Calculated properties

Calculations on the etch step (*N)2(*NH)Si(OH) + HCl(g) → (*N)2(*NH)SiCl + H2O(g) (HCl replacing OH) on β-Si₃N₄(0001) with NH₂ and NH coverages of 6.0 and 6.0 nm⁻² (1.50 nm² cell) with r2SCAN+rVV10 yield a Si-Cl distance at the transition state (a bond that the reaction forms) of 2.45 Å, a O-H distance at the transition state (a bond that the reaction forms) of 0.97 Å, a scissile Cl–H bond length in the transition structure of 2.02 angstrom and a scissile Si–O bond length in the transition structure of 2.59 angstrom. Calculations on the etch step (*O)3SiF + HCl(g) → (*O)2SiClF + *OH (HCl breaking the Si-O back bond) on amorphous SiO2 with 4.1 OH per nm² (at a site where one Si atom starts bonded to F at 1.58, O at 1.60, O at 1.61, O at 1.63 Å, 1.45 nm² cell) with r2SCAN+rVV10 (remark: one patch of a glass that a learned potential made; one site of one small amorphous model; the reference surface relaxed to a lower form; the surface is metastable, as it has a lower form) yield a Si-Cl separation at the saddle point (bond formed in the reaction) of 2.50 angstrom, an O-H separation at the saddle point (bond formed in the reaction) of 1.05 angstrom, a Cl-H separation at the saddle point (bond broken in the reaction) of 1.80 angstrom, a Si-O separation at the saddle point (bond broken in the reaction) of 1.80 angstrom and a lower bound on the magnitude of the transition-state imaginary frequency of 144 1/cm. Calculations on the reaction Si-H* + Si2Cl6 → Si-Cl* + SiH(SiCl3)Cl2 (ligand's swap with surface hydrogen; SiCl3 = trichlorosilyl) on H/Si(100)-(2×1) with one H at each end of every dimer (1.18 nm² cell) with r2SCAN+rVV10 yield a TS bond length of the new Si-Cl bond of 2.63 angstrom, a TS bond length of the new Si-H bond of 1.59 angstrom, a TS bond length of the scissile Si-H bond of 1.69 angstrom and a TS bond length of the scissile Si-Cl bond of 2.40 angstrom.